Simulation summary

We ran PBEsol (partly with r²SCAN force constants) + T-matrix and Boltzmann transport on a Ti substitutional on Al in aluminum nitride (neutral defect, S = 1/2, concentration 1 × 10²⁰ cm⁻³, directionally averaged) (remark: the same calculation in r2SCAN missed its lab check; leaves out scattering by the defect's spin or reorientation; the force constants are rough; sensitive to a small gap between the defect's levels) and found that its lattice thermal conductivity κ_L at 300 K for a boundary mean free path of 20 nm is 29.2 W/m·K, its lattice thermal conductivity κ_L at 300 K for a boundary mean free path of 100 nm is 61.1 W/m·K and its lattice thermal conductivity κ_L at 300 K for a boundary mean free path of 1000 nm is 96.8 W/m·K.
We ran PBEsol (partly with r²SCAN force constants) + T-matrix and Boltzmann transport on As on O's site in MgO (Fm-3m) (charge -1, no free-carrier scattering, 1e20 defects/cm³) (remark: the same calculation in r2SCAN missed its lab check on dopants that give free carriers; the defect's scattering is probably a little low) and found that its LTC at 300 K with the defect modelled solely by changes in interatomic force constants is 36.0 W/m·K.
When a C substitutional on Al in zinc-blende aluminum phosphide (F4̄3m) (net charge +1 per defect, number density 1 x 10^20/cm^3, scattering by free charge carriers excluded) is calculated with r²SCAN + T-matrix and Boltzmann transport (remark: this method missed its lab check on dopants that give free carriers; the defect's scattering is probably a little low), the lattice thermal conductivity κ_L at 300 K for a boundary mean free path of 20 nm is 10.8 W/m·K, the lattice thermal conductivity κ_L at 300 K for a boundary mean free path of 100 nm is 22.6 W/m·K and the lattice thermal conductivity κ_L at 300 K for a boundary mean free path of 1000 nm is 42.4 W/m·K.
When a P substitutional on Ga in gallium arsenide (charge-neutral) is calculated with PBEsol (partly with r²SCAN force constants) + T-matrix and Boltzmann transport (remark: the same calculation in r2SCAN missed its lab check; from a small supercell, whose images affect the defect strongly; the force constants are rough), the lattice contribution to the thermal conductivity at 300 K with 1 × 10¹⁷ defects per cm³ is 35.7 W/m·K, the κ_ph (T = 300 K, n_def = 1 × 10¹⁸ cm⁻³) is 34.1 W/m·K, the phonon contribution to the thermal conductivity at 300 K with 1 × 10¹⁹ defects per cm³ is 27.0 W/m·K, the κ_ph (T = 300 K, N_def = 1 × 10²⁰ cm⁻³) is 15.2 W/m·K and the κ_ph (T = 300 K, n_def = 1 × 10²¹ cm⁻³) is 5.34 W/m·K.
When a C substitutional on B in zinc-blende boron phosphide (F4̄3m) (net charge +1 per defect, number density 1 x 10^20/cm^3, scattering by free charge carriers excluded) is calculated with HSE06 (partly with r²SCAN force constants) + T-matrix and Boltzmann transport (remark: the same calculation in r2SCAN missed its lab check on dopants that give free carriers), the lattice thermal conductivity at 300 K with defect scattering from the mass difference only is 535 W/m·K and the LTC at 300 K with the defect modelled solely by changes in interatomic force constants is 501 W/m·K.
We ran HSE06 (partly with r²SCAN force constants) + T-matrix and Boltzmann transport on a W substitutional on In in indium gallium zinc oxide (R3m) (ordered structure, charge state +3, phonon-carrier scattering neglected, defect concentration 1×10²⁰ cm⁻³, directionally averaged) (remark: the same calculation in r2SCAN missed its lab check on dopants that give free carriers; the defect's scattering is probably a little low; the change in the bonds probably reaches beyond the atoms calculated; the real, disordered material conducts heat much less well) and found that its LTC at 300 K with the defect modelled solely by changes in interatomic force constants is 16.4 W/m·K.
When an In substitutional on Ga in gallium phosphide (charge-neutral) is calculated with HSE06 (partly with r²SCAN force constants) + T-matrix and Boltzmann transport (remark: the same calculation in r2SCAN missed its lab check), the lattice contribution to the thermal conductivity at 300 K with 1 × 10¹⁷ defects per cm³ is 114 W/m·K, the κ_ph (T = 300 K, n_def = 1 × 10¹⁸ cm⁻³) is 111 W/m·K, the phonon contribution to the thermal conductivity at 300 K with 1 × 10¹⁹ defects per cm³ is 92.1 W/m·K, the κ_ph (T = 300 K, N_def = 1 × 10²⁰ cm⁻³) is 54.7 W/m·K and the κ_ph (T = 300 K, n_def = 1 × 10²¹ cm⁻³) is 26.0 W/m·K.
When an interstitial F atom in c-boron nitride (defects of charge -1, ignoring scattering from mobile carriers) is calculated with r²SCAN + T-matrix and Boltzmann transport (remark: this method missed its lab check on dopants that give free carriers; the defect's scattering is probably a little low), the lattice contribution to the thermal conductivity at 300 K with 1 × 10¹⁷ defects per cm³ is 812 W/m·K, the κ_ph (T = 300 K, n_def = 1 × 10¹⁸ cm⁻³) is 795 W/m·K, the phonon contribution to the thermal conductivity at 300 K with 1 × 10¹⁹ defects per cm³ is 669 W/m·K, the κ_ph (T = 300 K, N_def = 1 × 10²⁰ cm⁻³) is 345 W/m·K and the κ_ph (T = 300 K, n_def = 1 × 10²¹ cm⁻³) is 130 W/m·K.
We ran r²SCAN + T-matrix and Boltzmann transport on an interstitial Zn atom in 3C-silicon carbide (defects of charge +2, ignoring scattering from mobile carriers) (remark: this method missed its lab check on dopants that give free carriers; the defect's scattering is probably a little low; may not be converged in the phonon mesh) and found that its lattice contribution to the thermal conductivity at 300 K with 1 × 10¹⁷ defects per cm³ is 502 W/m·K, its κ_ph (T = 300 K, n_def = 1 × 10¹⁸ cm⁻³) is 482 W/m·K, its phonon contribution to the thermal conductivity at 300 K with 1 × 10¹⁹ defects per cm³ is 387 W/m·K and its κ_ph (T = 300 K, N_def = 1 × 10²⁰ cm⁻³) is 209 W/m·K.
We ran HSE06 (partly with r²SCAN force constants) + T-matrix and Boltzmann transport on Pb on Si's site in zinc-blende GeSi (F-43m) (ordered model, neutral) (remark: the same calculation in r2SCAN missed its lab check; the real, disordered material conducts heat much less well) and found that its lattice contribution to the thermal conductivity at 300 K with 1 × 10¹⁷ defects per cm³ is 130 W/m·K, its κ_ph (T = 300 K, n_def = 1 × 10¹⁸ cm⁻³) is 116 W/m·K, its phonon contribution to the thermal conductivity at 300 K with 1 × 10¹⁹ defects per cm³ is 86.2 W/m·K, its κ_ph (T = 300 K, N_def = 1 × 10²⁰ cm⁻³) is 41.4 W/m·K and its κ_ph (T = 300 K, n_def = 1 × 10²¹ cm⁻³) is 13.3 W/m·K.
When a Zn substitutional on Al in aluminum arsenide (net charge -1 per defect, number density 1 x 10^20/cm^3, scattering by free charge carriers excluded) is calculated with PBEsol (partly with r²SCAN force constants) + T-matrix and Boltzmann transport (remark: the same calculation in r2SCAN missed its lab check on dopants that give free carriers), the lattice thermal conductivity at 300 K with defect scattering from the mass difference only is 53.6 W/m·K.
We ran HSE06 (partly with r²SCAN force constants) + T-matrix and Boltzmann transport on phosphorus vacancies in indium phosphide (net charge +1 per defect, number density 1 x 10^20/cm^3, scattering by free charge carriers excluded) (remark: the same calculation in r2SCAN missed its lab check on dopants that give free carriers; the defect's scattering is probably a little low; a lower structure may have been missed; this charge state may not be the stable one) and found that its lattice thermal conductivity κ_L at 300 K for a boundary mean free path of 20 nm is 3.32 W/m·K, its lattice thermal conductivity κ_L at 300 K for a boundary mean free path of 100 nm is 5.75 W/m·K and its lattice thermal conductivity κ_L at 300 K for a boundary mean free path of 1000 nm is 8.41 W/m·K.
We ran r²SCAN + T-matrix and Boltzmann transport on a Ca substitutional on Si in β-silicon nitride (q = -2, w/o free-carrier scattering, directional avg.) (remark: this method missed its lab check on dopants that give free carriers; the defect's scattering is probably a little low; rough, as it's largely extrapolated to long waves; this method makes the pure crystal's conductivity far too high) and found that its κ_ph (T = 300 K, n_def = 1 × 10²¹ cm⁻³) is 17.8 W/m·K.
When a Pt substitutional on Sn in cassiterite (tin dioxide) (isotropic average, with 1e20 neutral defects per cm³) is calculated with HSE06 (partly with r²SCAN force constants) + T-matrix and Boltzmann transport (remark: the same calculation in r2SCAN missed its lab check), the lattice thermal conductivity κ_L at 300 K for a boundary mean free path of 20 nm is 11.5 W/m·K, the lattice thermal conductivity κ_L at 300 K for a boundary mean free path of 100 nm is 21.7 W/m·K and the lattice thermal conductivity κ_L at 300 K for a boundary mean free path of 1000 nm is 34.0 W/m·K.
When a substitutional H impurity in carbon (Fd3̄m) (Q = -1 e, N_unpaired = 2, off-site relaxation of H, free-carrier scattering omitted) is calculated with HSE06 (partly with r²SCAN force constants) + T-matrix and Boltzmann transport (remark: the same calculation in r2SCAN missed its lab check on dopants that give free carriers; leaves out scattering by the defect's spin or reorientation; from a small supercell, whose images affect the defect strongly), the lattice contribution to the thermal conductivity at 300 K with 1 × 10¹⁷ defects per cm³ is 2600 W/m·K, the κ_ph (T = 300 K, n_def = 1 × 10¹⁸ cm⁻³) is 2510 W/m·K, the phonon contribution to the thermal conductivity at 300 K with 1 × 10¹⁹ defects per cm³ is 1920 W/m·K, the κ_ph (T = 300 K, N_def = 1 × 10²⁰ cm⁻³) is 896 W/m·K and the κ_ph (T = 300 K, n_def = 1 × 10²¹ cm⁻³) is 330 W/m·K.
We ran HSE06 (partly with r²SCAN force constants) + Boltzmann transport (3- and 4-phonon and isotope scattering) on gallium nitride (averaged over crystallographic directions) (remark: only informally compared with measurements) and found that its lattice thermal conductivity κ_L at 300 K for a boundary mean free path of 20 nm is 21.4 W/m·K, its lattice thermal conductivity κ_L at 300 K for a boundary mean free path of 100 nm is 60.8 W/m·K and its lattice thermal conductivity κ_L at 300 K for a boundary mean free path of 1000 nm is 144 W/m·K.
We ran r²SCAN + T-matrix and Boltzmann transport on an As substitutional on O in α-alumina (R3̄c) (net charge -1 per defect, number density 1 x 10^20/cm^3, scattering by free charge carriers excluded) (remark: this method missed its lab check on dopants that give free carriers; the defect's scattering is probably a little low) and found that its in-plane (⊥ c) lattice thermal conductivity at 300 K is 25.0 W/m·K and its c-axis lattice thermal conductivity κ_L at 300 K is 25.4 W/m·K.
We ran HSE06 (partly with r²SCAN force constants) + T-matrix and Boltzmann transport on a H substitutional on O in m-hafnium oxide (H displaced from the 3-coordinated O site on relaxation, 1×10²⁰ defects per cm³ of charge -1, orientation average, excluding phonon scattering by free carriers) (remark: the same calculation in r2SCAN missed its lab check on dopants that give free carriers; the change in the bonds probably reaches beyond the atoms calculated; the host's anharmonic force constants fit less well than usual; rough, as an atom is too loosely held to be harmonic) and found that its lattice thermal conductivity at 300 K with defect scattering from the mass difference only is 13.0 W/m·K.
We ran HSE06 (partly with r²SCAN force constants) + T-matrix and Boltzmann transport on a H substitutional on O in baddeleyite (zirconia) (3-fold O site, q = +1, 1e20 cm⁻³ defects, no phonon-carrier scattering, isotropic average) (remark: the same calculation in r2SCAN missed its lab check on dopants that give free carriers; the defect's scattering is probably a little low; the host's anharmonic force constants fit less well than usual) and found that its lattice thermal conductivity κ_L at 300 K for a boundary mean free path of 20 nm is 4.91 W/m·K, its lattice thermal conductivity κ_L at 300 K for a boundary mean free path of 100 nm is 7.28 W/m·K and its lattice thermal conductivity κ_L at 300 K for a boundary mean free path of 1000 nm is 9.69 W/m·K.
When a Ti substitutional on In in cubic indium oxide (In position of site symmetry C2, defect charge +1, electron-phonon scattering not included) is calculated with PBEsol (partly with r²SCAN force constants) + T-matrix and Boltzmann transport (remark: the same calculation in r2SCAN missed its lab check on dopants that give free carriers; the defect's scattering is probably a little low), the lattice contribution to the thermal conductivity at 300 K with 1 × 10¹⁷ defects per cm³ is 12.8 W/m·K, the κ_ph (T = 300 K, n_def = 1 × 10¹⁸ cm⁻³) is 12.8 W/m·K, the phonon contribution to the thermal conductivity at 300 K with 1 × 10¹⁹ defects per cm³ is 12.7 W/m·K, the κ_ph (T = 300 K, N_def = 1 × 10²⁰ cm⁻³) is 12.0 W/m·K and the κ_ph (T = 300 K, n_def = 1 × 10²¹ cm⁻³) is 8.97 W/m·K.
We ran PBEsol (partly with r²SCAN force constants) + T-matrix and Boltzmann transport on indium vacancies in indium arsenide (net charge -3 per defect, number density 1 x 10^20/cm^3, scattering by free charge carriers excluded) (remark: the same calculation in r2SCAN missed its lab check on dopants that give free carriers; the defect's scattering is probably a little low; from a small supercell, whose images affect the defect strongly; the host's gap nearly or wholly closes in this functional; a lower structure may have been missed; this charge state may not be the stable one) and found that its lattice thermal conductivity κ_L at 300 K for a boundary mean free path of 20 nm is 1.91 W/m·K, its lattice thermal conductivity κ_L at 300 K for a boundary mean free path of 100 nm is 2.92 W/m·K and its lattice thermal conductivity κ_L at 300 K for a boundary mean free path of 1000 nm is 4.47 W/m·K.
When Mo on Si's site in diamond cubic Si (Fd-3m) (neutral, 2 unpaired electrons) is calculated with r²SCAN + T-matrix and Boltzmann transport (remark: this method missed its lab check; leaves out scattering by the defect's spin or reorientation; rough, as it's largely extrapolated to long waves), the κ_ph (T = 300 K, n_def = 1 × 10²¹ cm⁻³) is 25.5 W/m·K.
When As on O's site in β-Ga2O3 (C2/m) (threefold (two tetrahedral Ga neighbors) O site, charge +1, no free-carrier scattering, 1e20 defects/cm³, averaged over directions) is calculated with r²SCAN + T-matrix and Boltzmann transport (remark: this method missed its lab check on dopants that give free carriers; the defect's scattering is probably a little low), the LTC at 300 K with the defect modelled solely by changes in interatomic force constants is 14.2 W/m·K.